DFT results

crystal  symmetry  case  functional  remark  result
4H-SiC  -  P–H defect pair (P_Si–H_i), Si_h site, net magnetic moment 1 μB at q = +1 and 0 μB at q = 0, not the lowest-energy form but a metastable one at q = 0  HISS + one-dimensional multiphonon theory with HSE06 coupling  one charge is never the lowest (negative U); other routes probably dominate; such values missed their lab check badly, and real capture can be far faster  direct multiphonon capture cross-section at 300 K (hole capture at charge 0) 5.2e-22 cm²
SiCl2CH3 adsorbed on Cu(111)  -  -  rev-vdW-DF2  -  net Bader charge on the adsorbate -0.13 e; work function change on adsorption (one adsorbate per 0.9 nm²) -0.18 eV; highest harmonic wavenumber of the adsorbate 3028 cm-1
Mg and Hf co-doped wurtzite Al0.75Sc0.25N (8.33% and 8.33% of cation sites, respectively)  -  cell and ions relaxed to zero stress, single Al28Sc12Hf4Mg4N48 SQS cell  LDA  the same calculation in r2SCAN+rVV10 missed its lab check  electromechanical coupling kt² 31.9 %
amorphous phase of In-Ga-Zn-O with 1:1:4 cation stoichiometry  -  Zn atom (with a share of the trapped electrons; neighbours O at 1.94, 2.02 and 2.26 Å; nearest metal Ga at 2.62 Å; 1.51 Å from the defect) at an O vacancy (charge 0; the missing O was bonded to 1 In, 1 Ga and 1 Zn; nearest metals Ga at 1.4 Å, Zn at 1.5 Å, In at 2.8 Å, Ga at 3.3 Å and Zn at 3.5 Å)  LAK on r2SCAN geometries  such values missed their lab check; a learned potential made the glass  quadrupole coupling C_Q of ⁶⁷Zn 25.4 MHz; field-gradient asymmetry η 0.68
polar orthorhombic (Pca21) HfO2 with Ca on 3.12% of the cation sites and compensating vacancies on 1.56% of the O sites  -  (001) film, 0% biaxial strain, Hf31CaO63 SQS cell, single domain, axis 1 = long axis, axis 3 ∥ P (fluorite reference)  r²SCAN  not checked against measurements  elastic constant C44 92 GPa; elastic constant C55 85 GPa; elastic constant C66 124 GPa
aqueous [Ni(OH)(H2O)5]²⁺  -  octahedral, quartet  B3LYP-D4/C-PCM with no outer waters  a ligand is largely a radical, so the oxidation state is only formal  bond length from Ni to hydroxide 1.910 Å; shortest bond length from Ni to water 2.068 Å; longest bond length from Ni to water 2.080 Å
Sc-doped wurtzite GaN with Sc on 50% of cation sites, confined to alternate (0001) planes  -  free of stress, Ga24Sc24N48 per cell, easiest unconstrained route found for 180° polarization switching in 48 formula units  HSE06 on r2SCAN+rVV10 geometries  -  computed band gap (at the transition state) 3.10 eV
gaseous NF2  -  name: nitrogen difluoride  ωB97M-V//ωB97X-D3(BJ)  not checked against measurements  vertical ionization energy 12.02 eV; adiabatic ionization energy 11.53 eV; vertical electron affinity 0.47 eV; adiabatic electron affinity 1.09 eV; anion vertical detachment energy 1.65 eV
HN(CH3)2 ligand loss, Hf(HN(CH3)2)(NH)* → Hf(NH)* + HN(CH3)2*, on the Hf/N-terminated (100) face of HfN  -  -  RPBE//rev-vdW-DF2  the program warned about an electronic state  activation barrier from the adsorbed reactant 1.11 eV
single Se atom interacting with a free-standing graphene sheet with one C vacancy  -  where it comes down on the surface  r2SCAN+rVV10  -  harmonic wavenumber of the guest with the sheet held still (highest mode) 298 cm-1; harmonic wavenumber of the guest with the sheet held still (2nd highest mode) 298 cm-1; harmonic wavenumber of the guest with the sheet held still (3rd highest mode) 264 cm-1
gas-phase MoOBr fragmenting into MoBr and atomic oxygen  -  -  PBE0-D3(BJ)//ωB97X-D3(BJ)  not checked against measurements  bond dissociation energy at 0 K 5.90 eV
perovskite BaSnO3  -  (001) film at +3% biaxial strain, space group Fmmm, pseudocubic axes a ≤ b  r2SCAN+rVV10  not checked against measurements; its symmetry isn't settled  lattice constant a 4.245 Å; lattice constant b 4.245 Å; lattice constant c 4.051 Å; volume per formula unit 72.99 Å³; mean bond angle at the anions that join octahedra 177.9 degrees
SiFI2* → SiFI* + I* on the Si-terminated NbSi2(10-12) surface  -  -  rev-vdW-DF2  the saddle has no imaginary mode on a rigid slab; the barrier may be too low, as DFT didn't follow the whole path  Si-I distance in the transition state (breaking bond) 3.12 Å; net Bader charge on the adsorbate in the transition state -0.76 e; zero-point correction to the forward barrier -0.01 eV
polar orthorhombic (Pca21) Hf0.5Zr0.5O2 with Y on 6.25% of the cation sites and compensating vacancies on 1.56% of the O sites  -  (001) thin film under -2% biaxial strain, one quasirandom Hf15Zr15Y2O63 supercell  HSE06 on r2SCAN+rVV10 geometries  not checked against measurements  computed band gap (counting any defect levels) 4.91 eV
substitutional nitrogen impurity (N_O) in amorphous In-Ga-Zn-O of composition In:Ga:Zn = 10:1:1  -  where the host O had bonds of 1.97, 2.13, 2.15 and 2.21 Å to Zn, In, Ga and In, respectively  HSE  a learned potential made the glass; not checked against measurements, and a related check on crystals missed; the RPA puts such levels lower in energy; one site in one model  transition level below conduction band (+1/-1) 0.26 eV
amorphous InGaZnO4  -  H atom (of a hydroxyl; nearest O at 0.981 and 2.00 Å; its O has Ga at 1.90 Å (which has 4 O), In at 2.17 Å (5 O)) at interstitial H (charge +1; as a hydroxyl; nearest metals Ga at 2.5 Å, Ga at 2.6 Å, In at 2.6 Å, Ga at 2.9 Å and Zn at 3.1 Å)  r²SCAN  such values missed their lab check, which had only other elements; a learned potential made the glass  quadrupole coupling C_Q of ²H 0.247 MHz; field-gradient asymmetry η 0.12
Hf2Ni2Sn  #127  at the r2SCAN equilibrium geometry  HSE  -  product ρλ of resistivity and mean free path (constant mean free path, along a) 47.7 ×10⁻¹⁶ Ω m²; product ρλ of resistivity and mean free path (constant mean free path, along c) 7.99 ×10⁻¹⁶ Ω m²; product ρλ of resistivity and mean free path (constant mean free path, from the conductivity's mean over directions) 18.0 ×10⁻¹⁶ Ω m²
polar orthorhombic (Pca21) Hf0.5Zr0.5O2 with Ca on 3.12% of the cation sites and compensating vacancies on 1.56% of the O sites  -  (111) film biaxially strained by -3%, one Zr16Hf15CaO63 SQS, P reversal in 32 f.u., lowest path found, path unconstrained  HSE06 on r2SCAN+rVV10 geometries  -  computed band gap (at the transition state) 5.26 eV
gaseous MoCp2Cl⁺  -  singlet, cation of: chlorobis(cyclopentadienyl)molybdenum  ωB97M-V//ωB97X-D3(BJ)  a ground state's spin is unsure  electronic energy of the triplet relative to the singlet 0.06 eV
alpha-quartz SiO2  -  As–B defect pair (As_Si–B_Si), charge -1, spin 1/2, about C1 symmetry, nucleus: O with 1 Si at 1.61 Å and 1 As at 1.76 Å, 1.76 Å from the atom with the most spin  HSE  this charge is never the stable one  isotropic ¹⁷O hyperfine coupling a -20.3 MHz; axial ¹⁷O hyperfine coupling b (A∥ = a + 2b) -5.00 MHz; quadrupole coupling eQVzz/h of ¹⁷O -7.76 MHz; field-gradient asymmetry η 0.35; net spin on the atom (in its Voronoi cell) 0.026 electrons; net s spin on the atom (in its PAW sphere) 0.002 electrons
interstitial Cu impurity in hydrogenated silicon nitride dielectric (amorphous SiN:H, [H] = 20 at.%)  -  charge state -1, ground-state site in each structural model, averaged over models  r²SCAN  the glass is a bond-switching model; the guest binds to a flaw of the glass in some cells  Bader charge of Cu 0.33 e; net spin moment 0 μB
reaction NiCp2(g) + 6 SiH2Cl2(g) → NiSi2(s) + 2 CpH(g) + 4 SiHCl3(g) + 3 H2(g)  -  -  optB88-vdW//rev-vdW-DF2  this method missed its lab check, putting depositions too far uphill  electronic reaction energy -2.15 eV; reaction free energy with each gas at 1 bar (200 °C) -2.96 eV; reaction free energy with each gas at 1 bar (300 °C) -3.12 eV; reaction free energy with each gas at 1 bar (400 °C) -3.29 eV
nickel cluster containing 4 atoms, supported on tungsten(110)  -  lowest-energy geometry found, no chemical reaction with the support  r2SCAN+rVV10  this method missed its lab check  binding energy per atom against isolated adatoms (positive if bound) 0.23 eV; energy to detach one atom as an isolated adatom 0.33 eV; energy per atom relative to the bulk metal -0.10 eV; binding energy per atom against free atoms (positive if bound) 4.95 eV; energy to split into adsorbed clusters of 2 and 2 atoms 0.41 eV
bare monoclinic HfO2(001)  -  etch step F2(g) → F (on 1 Hf and 1 O) + F (on 2 Hf) (F2 breaking its F-F bond), 1.06 nm² cell  RPBE//r2SCAN+rVV10  not checked against measurements; the surface is metastable, as it has a lower form  reaction energy (from the separated reactants to the product) -2.94 eV